compound; symmetry; method; density of states within about 0.2 eV of the Fermi level [states/eV per atom]; spin polarisation near the Fermi level [%]; largest spin moment on one atom [μB]; experiment
rhombohedral LaFeO3; R-3c; r2SCAN meta-GGA; 0.175; -17.61; 4.044; LaFeO3 (orthorhombic perovskite, Pnma): ordered moment 4.4 μB (for Fe, neutron diffraction)